First-principles data

We ran HSE06 ΔSCF on an Al atom (bonded to 4 O at 1.66 to 1.92 Å; 2.3 Å from the defect's centre; 4.2 Å into the amorphous Al2O3 from the interface at the N face (000-1) of GaN) at interstitial H (charge +1; 2.1 Å into the amorphous Al2O3 from the interface at the N face (000-1) of GaN) in a stack of Al2O3 film on the GaN(0001) substrate (remark: atoms' shifts narrowly missed their lab check; one small model of the interface; the glass has partly ordered; includes a wider rearrangement of the stack; the frozen core made Al's shifts 12% off in test molecules) and found that its aluminum 2p binding energy minus its average over the interior of the amorphous Al2O3 lacking the defect is 0.27 eV.
We ran r2SCAN on an O atom (bonded to 2 Ga and 1 Zn; 3.18 Å from the defect) at an O vacancy (charge 0; the missing O was bonded to 2 Ga and 1 Zn; nearest metals Ga at 1.5 Å, Ga at 1.7 Å, Zn at 2.6 Å, Zn at 3.2 Å and Ga at 3.6 Å) in Ga-Zn-O in the amorphous phase (Ga:Zn at. ratio 2:1) (remark: not checked against measurements; a learned potential made the glass; with the core hole its sign may differ) and found that its initial-state O 1s core-level binding energy shift relative to the O average in the defect-free film is 0.02 eV and its initial-state chemical shift of the O 1s XPS binding energy from the same atom's defect-free value is -0.24 eV.
When the reaction Rh(Me-amd)(CO)* → Rh(Me-amd)* + CO* on Si-terminated MnP-type RhSi(011) (axes b < a < c) precovered with 15.2 Si per nm² (1.58 nm² cell, Me-amd: N,N'-dimethylacetamidinate) is calculated with harmonic transition-state theory on optB88-vdW//rev-vdW-DF2 (remark: the same calculation in rev-vdW-DF2 missed its lab check on clean surfaces' barriers; the surface itself rearranges; the barrier may be far too high, as the path may not begin at the reactant's lowest pose), the log10 k_b (s⁻¹ per site, unit coverages) at 300 °C is 10.6.
When C_Sb substitutional defect at a 30° Shockley partial with Sb core in cubic gallium antimonide (GaSb) [F-43m] (Burgers vector 1/6⟨112⟩, line along ⟨110⟩, glide plane (111), core structure: glide set, with its core atoms paired along the line, one defect per 17.3 Å of line) is calculated with r2SCAN, the nearest-neighbor distance of C at the dislocation core, charge state -1 is 2.03 Å, the Löwdin Q(C), core site, charge state -1 is -0.73 e, the distance of the lowest-energy site from the dislocation core centre, charge state -1 is 4.8 Å and the Voronoi excess volume, before segregation, of its most favourable core site at charge -1 is -4.3 %.
We ran binary-encounter-Bethe (BEB) theory on G0W0 levels//ωB97X-D3(BJ) on gaseous Co(NH2)(cod) (name: amido(1,5-cyclooctadiene)cobalt) (remark: not checked against measurements) and found that its ⟨σ_ion v⟩ for Maxwellian electrons at kT_e = 2 eV is 1.4e-15 m³/s, its ⟨σ_ion v⟩ for Maxwellian electrons at kT_e = 3 eV is 8.3e-15 m³/s, its ⟨σ_ion v⟩ for Maxwellian electrons at kT_e = 5 eV is 4.4e-14 m³/s and its ⟨σ_ion v⟩ for Maxwellian electrons at kT_e = 10 eV is 2.1e-13 m³/s.
We ran LAK on r2SCAN geometries on an O atom (bonded to 1 Ga and 2 Zn at 1.82 to 1.91 Å) in In-Ga-Zn oxide (amorphous, 1:3:6 metal atomic ratio) (pristine structure from quench run 7) (remark: such values missed their lab check; a learned potential made the glass) and found that its ¹⁷O C_Q is 4.71 MHz.
We ran HSE06 on r2SCAN geometries on interstitially incorporated Ag in amorphous Zn2SiO4 (charge state +2, E_F at midgap, averaged over the lowest-energy site of each cell) (remark: not checked against measurements; a learned potential made the glass) and found that its E_sol vs. isolated Ag atom is -0.49 eV.
When the reaction TiF2* → TiF* + F* on Al-terminated γ-TiAl(110) precovered with 17.5 Al per nm² (1.37 nm² cell) is calculated with r2SCAN+rVV10//rev-vdW-DF2 (remark: this method puts whole depositions too far uphill; the slab's lower magnetic state isn't used), the Δ_rE for separately adsorbed species is 0.10 eV.
When cubic beryllium telluride (BeTe) [F-43m] (sheared along [-1-12] on (111), cell otherwise free to relax) is calculated with r2SCAN, the lowest phonon frequency at 28% shear strain (small-supercell wavevectors, translational modes excluded, negative if imaginary) is 1.68 THz.
We ran ωB97X-D3(BJ) on gas-phase [Cu(iPr-amd)] + O ⟶ [Cu(CH3CH(CH3)NC(CH2)NCH(CH3)CH3)] + OH (iPr-amd: N,N'-diisopropylacetamidinate) and found that its transition-state entropy relative to the separated reactants at 298 K and 1 bar for the triplet pathway is -133.9 J/(mol K) and its zero-point correction to the triplet barrier height measured from the separated reactants is -11.4 kJ/mol.
When the band of the bend of CH bonded to two C and Ir (mixed with the C-C stretch of CH bonded to two C and Ir; the 2nd highest in wavenumber of 6 such; one mode per cell) at the reacting site after the step RuCp2 → Ru(C5H5)* + C5H5* on Ir(111) with 0.25 ML of O in fcc hollows, (2×2) (computational cell 1.0 nm² in area) is calculated with PBEsol (remark: such values missed their lab check in r2SCAN+rVV10; the product may have lower forms), the harmonic frequency is 1295 cm-1.
When He diffusing interstitially in cubic aluminum (Al) [Fm-3m] is calculated with PBEsol on rescaled r2SCAN geometries (remark: not checked against measurements), the activation barrier for 3D migration neglecting zero-point vibrational energy is 0.17 eV and the E_m for 3D diffusion (incl. r2SCAN ZPE) is 0.13 eV.
When O on C's site in C [Fd-3m] (net spin 0 μB at charge 0 and 1 μB at charge -1) is calculated with r2SCAN (remark: the spin is unsure; may be a broken-symmetry spin state; such barriers missed their lab check, and real ones can be far lower), the electron capture barrier from Marcus theory (initial charge state 0) is 1.23 eV.
We ran r2SCAN on Mo on Si's site in TiSi2 [Cmcm] (the lowest of the inequivalent sites) and found that its Mo Bader charge is -0.12 e, its Mo magnetic moment is 0 μB, its relaxation volume is 6.7 Å³, its closest Mo-Si contact is 2.57 Å and its closest Mo-Ti contact is 2.64 Å.
When the band of the antisymmetric Si-C stretch of CH3 bonded to Si (mixed with the rock of CH3 bonded to Si; 2 modes per cell) at the reacting site after the step O-H* + SiMe3(NMe2) → O-SiMe3* + HNMe2 on hydroxylated monoclinic HfO2(-111), with 2.3 terminal OH and 2.3 bridging OH per nm² (1.3 nm² cell) is calculated with PBEsol (remark: not checked against measurements; the product may have lower forms), the infrared intensity I_⊥ (per cell, field perpendicular to the surface plane) is 0.5 km/mol.
We ran HSE06 ΔSCF on r2SCAN+rVV10 geometries on an F atom (bonded to B; one of 2 alike) of intact adsorbed BF3 on clean anatase TiO2(101) (areal coverage of 0.86 per square nanometer) (remark: not checked against measurements) and found that its F 1s XPS chemical shift referenced to the F atom bonded to B in the free BF3 molecule is -3.89 eV.